Simulation summary

According to PBEsol, Ru migration by the vacancy mechanism in Nb [Im-3m] (path: the lowest for long-range travel, on Nb's site, paired with a vacancy of Nb) (remark: this method makes the host too soft in shear; a loosely converged saddle; an unconfirmed saddle; this method missed its lab check) has a biaxial strain sensitivity of the activation energy for migration, (110) plane, tension positive, signed minimum over orientations of -44 meV/%, a highest slope of migration energy vs. tensile biaxial strain in the (110) plane among hop orientations of 34 meV/% and a slope of the hopping barrier versus tensile strain for uniaxial loading along [100] of -3 meV/%.